Calculated properties

Compound  Case  Theory  Remark  Expansion across the wall [pm]
180° domain wall on the (10-10) plane in wurtzite ZnO  zigzag domain wall with the IDB* atomic structure  r2SCAN+rVV10  this method missed its lab check  7